Computed values

1. K2MgB4N4H20 (space group I41/a): r²SCAN magnitude of the Mg quadrupole coupling constant 3.36 MHz, maximum magnesium nuclear quadrupole resonance (NQR) frequency 1.01 MHz, electric field gradient (EFG) V$_{zz}$ at boron nuclei 0.71 ×10²¹ V/m², (V$_{xx}$ − V$_{yy}$)/V$_{zz}$ at the B site 0.16, magnitude of the B quadrupole coupling constant 0.701 MHz, maximum boron nuclear quadrupole resonance (NQR) frequency 0.352 MHz
2. CaCu4In8 (space group I4/mmm): r²SCAN magnitude of the Cu quadrupole coupling constant 6.77 MHz, maximum copper nuclear quadrupole resonance (NQR) frequency 3.44 MHz
3. Sc6ReO12 (space group R-3): r²SCAN magnitude of the Re quadrupole coupling constant 1059 MHz, maximum rhenium nuclear quadrupole resonance (NQR) frequency 318 MHz
4. TiTaB (titanium tantalum boride) (space group Cmcm): r²SCAN magnitude of the Ta quadrupole coupling constant 532 MHz, maximum tantalum nuclear quadrupole resonance (NQR) frequency 105 MHz, electric field gradient (EFG) V$_{zz}$ at boron nuclei -0.28 ×10²¹ V/m², (V$_{xx}$ − V$_{yy}$)/V$_{zz}$ at the B site 0.83, magnitude of the B quadrupole coupling constant 0.277 MHz, maximum boron nuclear quadrupole resonance (NQR) frequency 0.154 MHz
5. Cu2CdSiSe2S2 (space group C2): r²SCAN magnitude of the S quadrupole coupling constant 15.7 MHz, maximum sulfur nuclear quadrupole resonance (NQR) frequency 7.94 MHz
6. Hf$_{2}$Ta$_{2}$C$_{3}$ (hafnium tantalum carbide) (space group C2/m): r²SCAN magnitude of the Ta quadrupole coupling constant 829 MHz, maximum tantalum nuclear quadrupole resonance (NQR) frequency 177 MHz
7. C$_{6}$H$_{11}$NO$_{3}$S (space group C2): r2SCAN+rVV10 magnitude of the S quadrupole coupling constant 44.4 MHz, maximum sulfur nuclear quadrupole resonance (NQR) frequency 23.6 MHz
8. Ba$_{2}$SrUO$_{6}$ (barium strontium uranium oxide) (space group R$\bar{3}$): r²SCAN magnitude of the O quadrupole coupling constant 0.593 MHz, maximum oxygen nuclear quadrupole resonance (NQR) frequency 0.163 MHz
9. SrCaB$_{5}$O$_{9}$Cl·H$_{2}$O (space group P1): r²SCAN magnitude of the Ca quadrupole coupling constant 1.56 MHz, maximum calcium nuclear quadrupole resonance (NQR) frequency 0.324 MHz, electric field gradient (EFG) V$_{zz}$ at chlorine nuclei 2.56 ×10²¹ V/m², (V$_{xx}$ − V$_{yy}$)/V$_{zz}$ at the Cl site 0.95, magnitude of the Cl quadrupole coupling constant 5.05 MHz, maximum chlorine nuclear quadrupole resonance (NQR) frequency 2.88 MHz
10. MgNb2Ir2 (space group P4/mbm): r²SCAN magnitude of the Nb quadrupole coupling constant 77.9 MHz, maximum niobium nuclear quadrupole resonance (NQR) frequency 12.8 MHz
11. GdTc4Ge2 (space group Cmmm): r²SCAN magnitude of the Ge quadrupole coupling constant 24.3 MHz, maximum germanium nuclear quadrupole resonance (NQR) frequency 4.06 MHz
12. B$_{4}$BaO$_{12}$Sc$_{3}$ (space group R32): r²SCAN magnitude of the Sc quadrupole coupling constant 13.9 MHz, maximum scandium nuclear quadrupole resonance (NQR) frequency 2.95 MHz